r²SCAN with semicore states run on amorphous indium zinc oxide with an atomic In:Zn ratio of 1:3, O atom (bonded to 4 Zn at 1.93 to 2.18 Å), defect-free, melt-quenched sample 2 (remark: such values missed their lab check; a learned potential made the glass) finished: ¹⁷O quadrupole coupling constant (C_Q) = -1.75 MHz
HSE06 on r²SCAN geometries run on amorphous InGaZnO4 with a low mass density of 5.53 g cm⁻³, O atom (of a hydroxyl; neighbours In at 2.15 Å (which has 6 O), In at 2.19 Å (6 O), In at 2.48 Å (6 O); H at 0.964 Å; 0.96 Å from the defect) at interstitial H (charge +1; as a hydroxyl; nearest metals In at 2.6 Å, Zn at 2.7 Å, In at 2.8 Å, Ga at 3.0 Å and In at 3.1 Å) (remark: such values missed their lab check; a learned potential made the glass) finished: ¹⁷O quadrupole coupling constant (C_Q) = -7.42 MHz, quadrupolar asymmetry parameter η_Q = 0.38
r2SCAN meta-GGA run on amorphous indium zinc oxide with an atomic In:Zn ratio of 1:1, O atom (bonded to 2 In and 2 Zn; 3.34 Å from the defect) at interstitial H (charge -1; as a hydroxyl; nearest metals In at 2.6 Å, Zn at 2.6 Å, In at 2.6 Å, Zn at 2.7 Å and In at 2.9 Å) (remark: such values missed their lab check; a learned potential made the glass; it may ionize in a larger cell; metals trap two of the electrons, and in HSE06 such forms are almost never as stable as charge +1) finished: ¹⁷O quadrupole coupling constant (C_Q) = 1.11 MHz, quadrupolar asymmetry parameter η_Q = 0.72
r2SCAN meta-GGA run on a-Ga2O3, O atom (bonded to 3 Ga; 2.47 Å from the defect) at an O vacancy (charge +2; the missing O was bonded to 3 Ga; nearest metals Ga at 1.8 Å, Ga at 2.2 Å, Ga at 2.4 Å, Ga at 2.4 Å and Ga at 3.2 Å) (remark: such values missed their lab check; a learned potential made the glass; includes a lasting rearrangement of the glass) finished: ¹⁷O quadrupole coupling constant (C_Q) = 5.51 MHz, quadrupolar asymmetry parameter η_Q = 0.51
r2SCAN meta-GGA run on amorphous mixed oxide of indium, gallium and zinc in the atomic proportions 2:1:1, O atom (bonded to 3 In and 1 Ga; to 2 In and 1 Ga without the defect; 2.68 Å from the defect) at interstitial H (charge -1; as H on metal; nearest metals In at 1.8 Å, Ga at 2.4 Å, In at 2.6 Å, In at 3.2 Å and Zn at 3.4 Å) (remark: such values missed their lab check; a learned potential made the glass; usually not the lowest form at this charge; includes a lasting rearrangement of the glass) finished: ¹⁷O quadrupole coupling constant (C_Q) = 4.13 MHz, quadrupolar asymmetry parameter η_Q = 0.58
LAK on r²SCAN geometries run on amorphous indium zinc oxide with an atomic In:Zn ratio of 2:1, O atom (bonded to 4 In; 3.73 Å from the defect) at interstitial H (charge +1; as a hydroxyl; nearest metals In at 2.4 Å, In at 2.7 Å, In at 2.8 Å, In at 2.9 Å and In at 3.3 Å) (remark: such values missed their lab check; a learned potential made the glass) finished: ¹⁷O quadrupole coupling constant (C_Q) = -2.27 MHz
r2SCAN meta-GGA run on amorphous In-Ga-Zn oxide (In:Ga:Zn = 1:3:2), O atom (bonded to 1 In, 1 Ga and 2 Zn; 3.75 Å from the defect) at interstitial H (charge +1; as a hydroxyl; nearest metals Ga at 2.4 Å, Zn at 2.5 Å, Zn at 2.8 Å, Zn at 2.9 Å and Zn at 2.9 Å) (remark: such values missed their lab check; a learned potential made the glass) finished: ¹⁷O quadrupole coupling constant (C_Q) = 2.83 MHz, quadrupolar asymmetry parameter η_Q = 0.41
LAK on r²SCAN geometries run on amorphous mixed oxide of indium, gallium and zinc in the atomic proportions 10:1:1, O atom (bonded to 2 In and 1 Zn; 3.11 Å from the defect) at interstitial H (charge +1; as a hydroxyl; nearest metals In at 2.5 Å, In at 2.7 Å, Zn at 2.7 Å, In at 2.9 Å and In at 3.1 Å) (remark: such values missed their lab check; a learned potential made the glass) finished: ¹⁷O quadrupole coupling constant (C_Q) = 4.43 MHz
r2SCAN meta-GGA run on amorphous mixed oxide of indium, gallium and zinc in the atomic proportions 4:1:1, O atom (bonded to 3 In and 1 Zn at 2.01 to 2.44 Å), defect-free, melt-quenched sample 4 (remark: such values missed their lab check; a learned potential made the glass) finished: ¹⁷O quadrupole coupling constant (C_Q) = 3.93 MHz, quadrupolar asymmetry parameter η_Q = 0.51
r2SCAN meta-GGA run on amorphous mixed oxide of indium, gallium and zinc in the atomic proportions 3:2:1, O atom (bonded to 2 In and 1 Ga at 1.94 to 2.07 Å), defect-free, melt-quenched sample 2 (remark: such values missed their lab check; a learned potential made the glass) finished: ¹⁷O quadrupole coupling constant (C_Q) = 5.86 MHz, quadrupolar asymmetry parameter η_Q = 0.18
HSE06 on r²SCAN geometries run on amorphous mixed oxide of indium, gallium and zinc in the atomic proportions 2:3:1, O atom (bonded to 2 In and 1 Ga at 1.77 to 2.09 Å), defect-free, melt-quenched sample 2 (remark: such values missed their lab check; a learned potential made the glass) finished: ¹⁷O quadrupole coupling constant (C_Q) = 4.42 MHz
HSE06 on r²SCAN geometries run on amorphous mixed oxide of indium, gallium and zinc in the atomic proportions 5:1:3, O atom (bonded to 2 In and 2 Zn at 1.92 to 2.61 Å), defect-free, melt-quenched sample 3 (remark: such values missed their lab check; a learned potential made the glass) finished: ¹⁷O quadrupole coupling constant (C_Q) = 2.09 MHz
LAK on r²SCAN geometries run on amorphous mixed oxide of indium, gallium and zinc in the atomic proportions 1:1:2, O atom (bonded to 2 Ga and 1 Zn; to 1 In and 2 Ga without the defect; 3.09 Å from the defect) at an O vacancy (charge +2; the missing O was bonded to 1 In, 1 Ga and 2 Zn; nearest metals Zn at 1.8 Å, In at 2.3 Å, Zn at 2.5 Å, Zn at 3.0 Å and Ga at 3.1 Å) (remark: such values missed their lab check; a learned potential made the glass; includes a lasting rearrangement of the glass) finished: ¹⁷O quadrupole coupling constant (C_Q) = 4.27 MHz
HSE06 on r²SCAN geometries run on amorphous In-Ga-Zn oxide (In:Ga:Zn = 1:3:6), O atom (neighbours Ga at 1.82 Å (which has 4 O), Ga at 1.88 Å (3 O), Zn at 1.94 Å (4 O); 2.79 Å from the defect) at an O vacancy holding one H (charge +1; as H on metal; the missing O was bonded to 2 Ga and 2 Zn; nearest metals Ga at 1.8 Å, Ga at 2.3 Å, Zn at 2.3 Å, Zn at 2.5 Å and Zn at 3.2 Å) (remark: such values missed their lab check; a learned potential made the glass) finished: ¹⁷O quadrupole coupling constant (C_Q) = 5.45 MHz, quadrupolar asymmetry parameter η_Q = 0.61
HSE06 on r²SCAN geometries run on amorphous mixed oxide of indium, gallium and zinc in the atomic proportions 2:2:1, O atom (bonded to 2 In and 1 Ga at 1.82 to 2.29 Å), defect-free, melt-quenched sample 7 (remark: such values missed their lab check; a learned potential made the glass) finished: ¹⁷O quadrupole coupling constant (C_Q) = -4.13 MHz
HSE06 on r²SCAN geometries run on amorphous indium gallium oxide with an atomic In:Ga ratio of 2:1, O atom (bonded to 2 In and 2 Ga; 3.62 Å from the defect) at interstitial H (charge -1; as a hydroxyl; nearest metals In at 2.4 Å, In at 2.6 Å, In at 2.7 Å, In at 2.8 Å and Ga at 3.1 Å) (remark: such values missed their lab check; a learned potential made the glass; metals trap two of the electrons, and in HSE06 such forms are almost never as stable as charge +1) finished: ¹⁷O quadrupole coupling constant (C_Q) = -2.29 MHz
r2SCAN meta-GGA run on amorphous mixed oxide of indium, gallium and zinc in the atomic proportions 3:1:2, O atom (bonded to 3 In and 1 Zn; 3.88 Å from the defect) at an O vacancy holding two H (charge +2; as one H on metal and a hydroxyl; the missing O was bonded to 2 In and 1 Ga; nearest metals Ga at 1.8 Å, In at 2.2 Å, In at 2.4 Å, Ga at 3.4 Å and Zn at 3.5 Å) (remark: such values missed their lab check; a learned potential made the glass) finished: ¹⁷O quadrupole coupling constant (C_Q) = -2.42 MHz, quadrupolar asymmetry parameter η_Q = 0.45
HSE06 on r²SCAN geometries run on amorphous mixed oxide of indium, gallium and zinc in the atomic proportions 2:1:2, O atom (bonded to 4 In and 1 Zn at 1.99 to 2.63 Å), defect-free, melt-quenched sample 2 (remark: such values missed their lab check; a learned potential made the glass; the sign means little, as η is near 1) finished: ¹⁷O quadrupole coupling constant (C_Q) = 1.38 MHz
HSE06 on r²SCAN geometries run on amorphous gallium zinc oxide with an atomic Ga:Zn ratio of 1:5, O atom (bonded to 2 Ga and 1 Zn at 1.86 to 2.00 Å), defect-free, melt-quenched sample 1 (remark: such values missed their lab check; a learned potential made the glass) finished: ¹⁷O quadrupole coupling constant (C_Q) = 4.26 MHz
LAK on r²SCAN geometries run on amorphous mixed oxide of indium, gallium and zinc in the atomic proportions 1:2:1, O atom (bonded to 3 Ga; 3.84 Å from the defect) at interstitial H (charge -1; as a hydroxyl; nearest metals Ga at 2.3 Å, In at 2.4 Å, Ga at 2.6 Å, Zn at 2.6 Å and In at 2.6 Å) (remark: such values missed their lab check; a learned potential made the glass; metals trap two of the electrons, and in HSE06 such forms are almost never as stable as charge +1; includes a lasting rearrangement of the glass) finished: ¹⁷O quadrupole coupling constant (C_Q) = 3.85 MHz
HSE06 on r²SCAN geometries run on a-In2O3, O atom (bonded to 3 In at 2.07 to 2.15 Å), defect-free, melt-quenched sample 4 (remark: such values missed their lab check; a learned potential made the glass) finished: ¹⁷O quadrupole coupling constant (C_Q) = 5.15 MHz
HSE06 on r²SCAN geometries run on amorphous mixed oxide of indium, gallium and zinc in the atomic proportions 4:2:3, O atom (bonded to 2 In and 2 Zn; 2.54 Å from the defect) at an O vacancy holding one H (charge -1; as H on metal; the missing O was bonded to 1 In, 1 Ga and 1 Zn; nearest metals Ga at 1.4 Å, In at 1.8 Å, Zn at 2.2 Å, In at 3.2 Å and Zn at 3.3 Å) (remark: such values missed their lab check; a learned potential made the glass; it may ionize in a larger cell; metals trap two of the electrons, and in HSE06 such forms are almost never as stable as charge +1) finished: ¹⁷O quadrupole coupling constant (C_Q) = 2.67 MHz
HSE06 on r²SCAN geometries run on amorphous indium zinc oxide with an atomic In:Zn ratio of 1:5, O atom (bonded to 4 Zn; 3.98 Å from the defect) at an O vacancy holding two H (charge +2; as one H on metal and a hydroxyl; the missing O was bonded to 3 In; nearest metals In at 2.1 Å, In at 2.2 Å, In at 2.9 Å, Zn at 3.5 Å and In at 3.6 Å) (remark: such values missed their lab check; a learned potential made the glass) finished: ¹⁷O quadrupole coupling constant (C_Q) = -1.98 MHz
r2SCAN meta-GGA run on amorphous indium gallium oxide with an atomic In:Ga ratio of 3:1, O atom (bonded to 2 In and 1 Ga; 3.54 Å from the defect) at an O vacancy (charge +2; the missing O was bonded to 3 In; nearest metals In at 2.3 Å, In at 2.5 Å, In at 2.6 Å, In at 2.6 Å and Ga at 3.5 Å) (remark: such values missed their lab check; a learned potential made the glass) finished: ¹⁷O quadrupole coupling constant (C_Q) = -2.72 MHz, quadrupolar asymmetry parameter η_Q = 0.85